Simulation summary

- titanium diboride (TiB2) [P6/mmm], Li solute, Δμ_i ≤ 0 and vacancy E_f ≥ 0 as the only bounds on the rich limits, no limits from other compounds: PBEsol on r2SCAN geometries (remark: the same calculation in r2SCAN missed its lab check; may not be converged with the cell's size; this route is in doubt) equilibrium activation energy for diffusion by the Ti vacancy mechanism, relative to its most stable site (Ti-rich limit) 11.12 eV, activation energy for Ti-vacancy-mediated diffusion at equilibrium under B-rich conditions, referenced to the most stable site 7.73 eV
- titanium disilicide (TiSi2) [Cmcm], W solute, Δμ_i ≤ 0 and vacancy E_f ≥ 0 as the only bounds on the rich limits, no limits from other compounds: optB86b-vdW on r2SCAN geometries (remark: the same calculation in r2SCAN missed its lab check; this route is in doubt) equilibrium activation energy for diffusion by the Ti vacancy mechanism, relative to its most stable site (Ti-rich limit) 8.71 eV, activation energy for Ti-vacancy-mediated diffusion at equilibrium under Si-rich conditions, referenced to the most stable site 6.11 eV
- pentatitanium trisilicide (Ti5Si3) [P6_3/mcm], Fe solute, Δμ_i ≤ 0 and vacancy E_f ≥ 0 as the only bounds on the rich limits, no limits from other compounds: DFT (r2SCAN) (remark: this method missed its lab check; this route is in doubt) equilibrium activation energy for diffusion by the Ti vacancy mechanism, relative to its most stable site (Ti-rich limit) 6.06 eV, activation energy for Ti-vacancy-mediated diffusion at equilibrium under Si-rich conditions, referenced to the most stable site 4.25 eV
- titanium monosilicide (TiSi) [Pnma], Ru solute, Δμ_i ≤ 0 and vacancy E_f ≥ 0 as the only bounds on the rich limits, no limits from other compounds: optB86b-vdW on r2SCAN geometries (remark: the same calculation in r2SCAN missed its lab check) equilibrium activation energy for diffusion by the Ti vacancy mechanism, relative to its most stable site (Ti-rich limit) 7.48 eV, activation energy for Ti-vacancy-mediated diffusion at equilibrium under Si-rich conditions, referenced to the most stable site 4.44 eV